Simulation summary

At the B2GP-PLYP-D3(BJ)//ωB97X-D3(BJ) level, the gas-phase dissociative electron attachment e⁻ + ZnEt2(py) → ZnEt(py) + C2H5⁻ (py: pyridine) (remark: not checked against measurements) shows a thermochemical threshold at 0 K of 3.11 eV.
At the transition-state theory on optB88-vdW//r2SCAN+rVV10 level, bis(cyclopentadienyl)dimethylhafnium adsorbed on a full inhibitor layer of (dimethylamino)trimethylsilane (bound by SiMe3(NMe2) + H* → SiC3H9* + C2H7N; 2.8 per nm²), less one molecule per cell, on OH-terminated amorphous SiO₂ (4.1 OH nm⁻²) (1.45 nm² cell, gas at 10 Pa) (remark: not checked against measurements; one patch of a glass that a learned potential made; the slab has a lower form; with estimated vibrations) shows a common logarithm of the fraction of sites occupied by the intact molecule at equilibrium at 250 °C, disregarding reactions of -4.8.